{"formula": "BaNb3O7", "sg": "I-4m2, #119", "case": "double counting: following, kelvin: 600", "xc": "PBEsol+DMFT at 600 K, paramagnetic", "paramagnet's gap by DMFT [eV]": 0.0, "mass enhancement by DMFT": 1.1, "electronic heat capacity coefficient γ by DMFT, per formula unit [mJ/(mol K²)]": 4.9, "paramagnet's largest lasting local moment along one axis by DMFT [μB]": 0.1, "largest instantaneous local moment along one axis by DMFT [μB]": 1.49}
{"formula": "CrBr2 (chromous bromide)", "sg": "C2/m, #12", "case": "double counting: following, kelvin: 600", "xc": "PBEsol+DMFT at 600 K, paramagnetic", "paramagnet's gap by DMFT [eV]": 1.4, "paramagnet's largest lasting local moment along one axis by DMFT [μB]": 4.0, "largest instantaneous local moment along one axis by DMFT [μB]": 4.05}
{"formula": "Ti2CuSb3", "sg": "P-4m2", "case": "double counting: fixed, kelvin: 600", "xc": "PBEsol+DMFT at 600 K with a fixed double counting, paramagnetic", "paramagnet's gap by DMFT [eV]": 0.0, "mass enhancement by DMFT": 1.2, "electronic heat capacity coefficient γ by DMFT, per formula unit [mJ/(mol K²)]": 15.7, "paramagnet's largest lasting local moment along one axis by DMFT [μB]": 0.3, "largest instantaneous local moment along one axis by DMFT [μB]": 1.67}
{"formula": "Sc2FeH2", "sg": "I4/mmm, #139", "case": "double counting: fixed, kelvin: 600", "xc": "PBEsol+DMFT at 600 K with a fixed double counting, paramagnetic", "paramagnet's gap by DMFT [eV]": 0.0, "mass enhancement by DMFT": 2.2, "electronic heat capacity coefficient γ by DMFT, per formula unit [mJ/(mol K²)]": 28.4, "paramagnet's largest lasting local moment along one axis by DMFT [μB]": 1.4, "largest instantaneous local moment along one axis by DMFT [μB]": 2.13}
{"formula": "La2FePdO6", "sg": "C2/m, #12", "case": "double counting: following, kelvin: 600", "xc": "PBEsol+DMFT at 600 K, paramagnetic", "paramagnet's gap by DMFT [eV]": 0.0, "paramagnet's largest lasting local moment along one axis by DMFT [μB]": 4.3, "largest instantaneous local moment along one axis by DMFT [μB]": 4.38}
{"formula": "Ta2Mn3OsC", "sg": "P4/mmm", "case": "double counting: fixed, kelvin: 600", "xc": "PBEsol+DMFT at 600 K with a fixed double counting, paramagnetic", "paramagnet's gap by DMFT [eV]": 0.0, "mass enhancement by DMFT": 1.7, "electronic heat capacity coefficient γ by DMFT, per formula unit [mJ/(mol K²)]": 25.8, "paramagnet's largest lasting local moment along one axis by DMFT [μB]": 1.1, "largest instantaneous local moment along one axis by DMFT [μB]": 2.24}
{"formula": "γ′-tetrairon mononitride", "case": "double counting: fixed, kelvin: 600", "xc": "PBEsol+DMFT at 600 K with a fixed double counting, paramagnetic", "paramagnet's gap by DMFT [eV]": 0.0, "paramagnet's largest lasting local moment along one axis by DMFT [μB]": 2.7, "largest instantaneous local moment along one axis by DMFT [μB]": 2.90}
{"formula": "CrSI", "sg": "P42/mmc, #131", "case": "double counting: following, kelvin: 600", "xc": "PBEsol+DMFT at 600 K, paramagnetic", "paramagnet's gap by DMFT [eV]": 0.6, "paramagnet's largest lasting local moment along one axis by DMFT [μB]": 3.2, "largest instantaneous local moment along one axis by DMFT [μB]": 3.37}